First-principles data

With LDA, we obtain for ordered CoSi<sub>0.25</sub>Ge<sub>0.75</sub> (Cm, monoclinic) (remark: doubtful: it includes the strain energy of another functional's geometry) a mixing energy relative to CoGe and CoSi in the C2/m structure of 17.20 meV atom⁻¹.
With LDA, we obtain for ordered CoSi<sub>0.75</sub>Ge<sub>0.25</sub> (Cm, monoclinic) (remark: doubtful: it includes the strain energy of another functional's geometry) a mixing energy relative to CoGe and CoSi in the C2/m structure of 5.325 meV atom⁻¹.